Computed values

formula; symmetry; case; method; result
CuIr2Sc3; Cmmm; -; r2SCAN; total magnetic moment per atom 0.00 μB/atom
D03 LaMg3; -; (110)-oriented surface, slab: large; RPBE; H adsorption energy (RPBE) -0.57 eV
AsCuNa2; Cmcm; -; r²SCAN+rVV10; "calculated density 3.78 g/cc; decomposition energy ΔE_d (compound minus competing phases) -29 meV per atom; E_coh 2.82 eV atom⁻¹"
BiIn3S6; P2_1/m; -; r²SCAN+rVV10; total magnetic moment per atom 0.00 μB/atom
AgSbTe; Pnma; -; r²SCAN+rVV10; "calculated density 6.07 g/cc; decomposition energy ΔE_d (compound minus competing phases) 64 meV per atom; E_coh 2.84 eV atom⁻¹"
BiSn; Fm-3m; (100)-oriented surface; r2SCAN; surface energy γ 0.29 J m⁻²
Ba2C; C2/m; -; r2SCAN; total magnetic moment per atom 0.00 μB/atom
Pd3SiY4; Pmm2; -; r²SCAN+rVV10; E_f -0.89 eV atom⁻¹
orthorhombic RuScSi; -; -; r2SCAN; "calculated density 6.04 g/cc; decomposition energy ΔE_d (compound minus competing phases) 32 meV per atom; E_coh 5.93 eV atom⁻¹; total density of states (TDOS) at E_F 0.81 per eV per atom"
NSiTi3; Cmcm; -; LDA; bulk modulus B_0 201 GPa
ordered Ga0.75Al0.25P; P-43m; -; DD-r²SCANH with spin-orbit coupling; calculated band gap 2.40 eV
Fe5Zn3; Cmmm; -; r2SCAN; bulk modulus B_0 143 GPa